formula; space group; case; functional; remark; result
Nb5Ge3; #69; neutral V_Nb defect (4-fold site), 32-atom supercell; DFT-LDA; -; average DOS within approximately ±0.4 eV of the Fermi level 0.456 states/eV per atom
MnTiSe3; P1; neutral Ti vacancy, 30-atom cell; r²SCAN+rVV10; -; "average DOS within approximately ±0.4 eV of the Fermi level 0.363 states/eV per atom; near-E_F spin polarization -4.67 %; cell spin magnetic moment 0.877 μ_B; maximum spin magnetic moment on a single atom 3.961 μ_B"
D023 hafnium trialuminide; -; Nb_Hf defect, Nb doping level: 12.5%; DFT (PBEsol); -; average DOS within approximately ±0.4 eV of the Fermi level 0.294 states/eV per atom
VScSi2S2; #99; -; r2SCAN meta-GGA; -; average DOS within approximately ±0.4 eV of the Fermi level 0.399 states/eV per atom
PdPtGe; Pm; -; r2SCAN meta-GGA; -; average DOS within approximately ±0.4 eV of the Fermi level 0.222 states/eV per atom
TiNbCuAl5; P4/mmm; Ta substituting for Nb, 1 in 4; DFT (PBEsol); -; average DOS within approximately ±0.4 eV of the Fermi level 0.698 states/eV per atom
manganese (Mn); #225; neutral V_Mn defect, 27-atom supercell; DFT (PBE); -; "average DOS within approximately ±0.4 eV of the Fermi level 1.549 states/eV per atom; near-E_F spin polarization 1.05 %; cell spin magnetic moment 2.191 μ_B; maximum spin magnetic moment on a single atom 0.503 μ_B"
ZrHfN2; #6; O_N defect (site 1 of 6), 1-in-12 replacement; r2SCAN meta-GGA; -; average DOS within approximately ±0.4 eV of the Fermi level 0.309 states/eV per atom
SnGe3; P3m1; Sb substituting for Ge (next to 4 Ge), 1 in 27; DFT (PBEsol); doubtful; average DOS within approximately ±0.4 eV of the Fermi level 0.168 states/eV per atom
TiZrH2; #115; -; DFT-LDA; -; average DOS within approximately ±0.4 eV of the Fermi level 0.669 states/eV per atom
Mn2Zr Laves phase; -; -; DFT (PBE); -; "average DOS within approximately ±0.4 eV of the Fermi level 1.256 states/eV per atom; near-E_F spin polarization 14.28 %; maximum spin magnetic moment on a single atom 1.042 μ_B"
Mo2TiHfO8; #3; -; DFT (PBE); -; "average DOS within approximately ±0.4 eV of the Fermi level 0.429 states/eV per atom; near-E_F spin polarization 75.67 %"
iron selenide (FeSe); #194; -; DFT (PBE); -; "average DOS within approximately ±0.4 eV of the Fermi level 1.136 states/eV per atom; near-E_F spin polarization -44.33 %; maximum spin magnetic moment on a single atom 2.309 μ_B"
Ti4Hf2C3N3; #5; B_N defect (site 2 of 3), 1-in-9 replacement; r2SCAN meta-GGA; -; average DOS within approximately ±0.4 eV of the Fermi level 0.270 states/eV per atom
NbWTi2O8; Pm; F substituting for O (site 7 of 8), 12.5% F; DFT-LDA; -; average DOS within approximately ±0.4 eV of the Fermi level 0.484 states/eV per atom
Ni4AuCuSn2; R-3m; Cd substituting for Sn, 1 in 8; DFT (PBEsol); -; average DOS within approximately ±0.4 eV of the Fermi level 0.569 states/eV per atom